DFT results

[r²SCAN+rVV10] zero-bias (short-circuit) wurtzite AlN(0001) capacitor with two LaO-terminated LaNiO3(001) contacts, 8 cation planes thick, cubic perovskite LaNiO3 strained to fit the film, abrupt single-domain model, at the interface that the polarization points away from (remark: not checked against measurements; an electrode reconstructed): areal density of contacts from the film's N to the electrode's La = 21.6 per nm², shortest length of contacts from the film's N to the electrode's La = 2.62 Å, mean length of contacts from the film's N to the electrode's La = 2.92 Å, areal density of contacts from the film's Al to the electrode's La = 21.6 per nm², shortest length of contacts from the film's Al to the electrode's La = 3.00 Å, mean length of contacts from the film's Al to the electrode's La = 3.43 Å